compound & space group & system & theory & remark & ²⁹Si a$_{iso}$ [MHz] & A$_{dip}$(²⁹Si) (A∥ = A$_{iso}$ + 2A_dip) [MHz] \\
\hline
c-Si & - & boron–silicon complex (B$_\text{Si}$–Si$_\text{i}$), charge 0, spin 1/2, about Cs symmetry, nucleus: Si with 1 B at 2.02 Å and 3 Si at 2.35 to 2.38 Å, 2.02 Å from the atom with the most spin & PBEsol on HSE06 geometries & this charge is never the stable one; the isotropic part lacks core polarization & -22.8 & -0.44 \\
4H-SiC & P63mc & Al on Si's site next to a vacancy of C, 4H polytype, charge 0, spin 1/2, on the hexagonal site of C and the quasi-cubic site of Si, about Cs symmetry, nucleus: Si with 4 C at 1.88 to 1.89 Å, 3.04 Å from the atom with the most spin, mean of 2 alike & DD-PBE0 on HSE06 geometries & the isotropic part lacks core polarization & -21.8 & -1.88 \\
Si$_2$N$_2$O & Cmc2$_1$, no. 36 & copper at the silicon position (Cu$_\text{Si}$), charge -1, spin 1, about C1 symmetry, nucleus: Si with 1 O at 1.63 Å and 3 N at 1.69 to 1.74 Å, 3.14 Å from the atom with the most spin & HSE & the isotropic part lacks core polarization & 6.47 & -0.67 \\
quartz (SiO$_2$) & P3$_2$21, no. 154 & copper at the silicon position (Cu$_\text{Si}$), charge -1, spin 1, about C2 symmetry, nucleus: Si with 4 O at 1.59 to 1.63 Å, 3.11 Å from the atom with the most spin, mean of 2 alike & HSE & the isotropic part lacks core polarization & -1.37 & -1.25 \\